First-principles data

According to r2SCAN+rVV10, a wurtzite-phase AlN(0001) layer between two aluminum (111) contacts held at the same potential (12 cation planes thick, fcc Al strained to fit the film, abrupt single-domain model, planes counted from the interface that the polarization points away from) (remark: not checked against measurements; an electrode reconstructed) has a layer-averaged cation Bader charge (cation layer 7) of 2.40 e, a layer-averaged cation Bader charge (cation layer 8) of 2.40 e, a layer-averaged cation Bader charge (cation layer 9) of 2.40 e, a layer-averaged cation Bader charge (cation layer 10) of 2.40 e, a layer-averaged cation Bader charge (cation layer 11) of 2.40 e and a layer-averaged cation Bader charge (cation layer 12) of 2.12 e.

At the r2SCAN+rVV10 level, a polar Pca2_1 Hf0.5Zr0.5O2(001) slab between the O faces of two RuO2(100) electrodes shorted together (8 cation planes thick, ordered alloy, rutile RuO2 strained to fit the film, abrupt single-domain model, polarization counted from cubic fluorite, with 1/2 O added for each outermost cation at its top interface, polarized away from the top interface, planes counted from the interface that the polarization points away from) (remark: not checked against measurements; the film became distorted at an interface) shows a layer-averaged cation Bader charge (cation layer 7) of 2.66 e and a layer-averaged cation Bader charge (cation layer 8) of 2.63 e.

At the r2SCAN+rVV10 level, a shorted ferroelectric capacitor with P4mm KNbO3(001) meeting the terminal Co plane of CoAl(001) at both interfaces (16 cation planes thick, ending in NbO2 below and KO above, CsCl-type CoAl strained to fit the film, abrupt single-domain model, polarized toward the top interface, reached by spontaneous reversal from the opposite polarity, planes counted from the interface that the polarization points away from) (remark: not checked against measurements) shows a layer-averaged cation Bader charge (cation layer 7) of 2.86 e, a layer-averaged cation Bader charge (cation layer 8) of 0.83 e, a layer-averaged cation Bader charge (cation layer 9) of 2.86 e, a layer-averaged cation Bader charge (cation layer 10) of 0.83 e, a layer-averaged cation Bader charge (cation layer 11) of 2.86 e and a layer-averaged cation Bader charge (cation layer 12) of 0.83 e.

At the r2SCAN+rVV10 level, a zero-bias junction of w-Zn0.67Mg0.33O(0001) with Al-terminated RuAl(001) on both sides (8 cation planes thick, ordered alloy with zigzag chains of the rarer cation, CsCl-type RuAl strained to fit the film, abrupt single-domain model, planes counted from the interface that the polarization points away from) (remark: not checked against measurements; the electrode is strained by up to 5.9%) shows a layer-averaged cation Bader charge (cation layer 7) of 1.39 e and a layer-averaged cation Bader charge (cation layer 8) of 0.99 e.